First-principles data

When a free-standing 2D crystal of MoS3TeW (+0.8% biaxial strain in its plane) is calculated with LDA (VWN), the calculated band gap Eg is 1.16 eV. We ran PBEsol on Ga2Hf2Nb (P4/mbm) (on the lattice of Ta2NbGa2) and found that its single-crystal elastic constant C33 is 287.9 GPa, its single-crystal elastic constant C44 is 145.3 GPa, its ν_VRH is 0.275, its polycrystalline longitudinal elastic wave velocity vl is 5.489 km s⁻¹, its polycrystalline transverse sound velocity is 3.059 km s⁻¹ and its elastic Debye temperature θD is 400.1 K. We ran OFR2 on Pt4RhV3 (Amm2) (at 8 GPa) and found that its density of electronic states g(E) within roughly 0.2 eV on either side of the Fermi level is 0.990 states/eV per atom. When NiTa3W2 (P4/mmm) (+6.75% shear strain between [001] and [100]) is calculated with r2SCAN+SOC, the density of electronic states g(E) within roughly 0.2 eV on either side of the Fermi level is 0.909 states/eV per atom, the energy relative to the unstrained structure is 16.53 meV per atom and the τ is 4.984 GPa. We ran r2SCANh on BrClFr5I3 (P1) (P1 order with 40% unlike pairs) (remark: doubtful: it includes the strain energy of another functional's geometry) and found that its total energy with respect to the Cm configuration with 37% unlike-atom pairs is -0.050 meV per atom. We ran PBEsol on ordered Zn0.5Cd0.5Se2 (P2_1/c) (+2.25% shear strain between [001] and [010]) and found that its directional harmonic mean hole mass ⟨1/mh*⟩⁻¹ is 0.371 mₑ, its energy relative to the unstrained structure is 0.978 meV per atom and its τ is 0.630 GPa. When Cr5CuSe8 (F-43m) is calculated with LAK (remark: doubtful: it includes the strain energy of another functional's geometry), the enthalpy of formation is -0.70 eV atom⁻¹. We ran PET-OMat-S (machine-learned potential) on AgAl2IS3 (Cm) (remark: without LO-TO splitting) and found that its highest-frequency Γ mode without LO–TO splitting is 445 cm⁻¹. When As2In5N3 (R3m) is calculated with MACE-MPA-0 (machine-learned potential), the softest optical mode frequency at q = 0 (negative if unstable) is 28.81 cm⁻¹. When IOSc (C2/m) (-3% biaxial strain in the (100) plane) is calculated with r2SCAN+D3(BJ) (remark: doubtful: two programs disagree under rVV10), the energy relative to the unstrained structure is 21.47 meV per atom. When D1a Ni4W is calculated with PET-OMat-S (machine-learned potential), the enthalpy of formation is -0.11 eV atom⁻¹. When AlCsHg2Te4 (I222) is calculated with PBEsol, the GH is 7.52 GPa, the VRH-averaged elastic modulus E is 19.15 GPa, the ν_VRH is 0.274, the polycrystalline longitudinal elastic wave velocity vl is 2.014 km s⁻¹ and the polycrystalline transverse sound velocity is 1.123 km s⁻¹.